- InTiI4 [C2/m]: r²SCAN+U+rVV10 electron effective mass along [010] 1.5 m_e
- potassium cadmium bromide K₂CdBr₄ [No. 4]: r²SCAN+rVV10 electron effective mass along [010] 0.43 m_e, electron effective mass at 8° from the c axis 0.45 m_e, electron effective mass at 8° from the normal to the bc plane 0.51 m_e
- BaP₄Te₂ [No. 62]: r²SCAN+rVV10 conduction-band effective mass along c 0.42 m_e, electron effective mass along [010] 0.61 m_e, electron effective mass along [100] 0.94 m_e
- CaMg2BiP [P3m1]: r²SCAN+rVV10 m_e* in the ab plane 0.29 m_e, conduction-band effective mass along c 2.8 m_e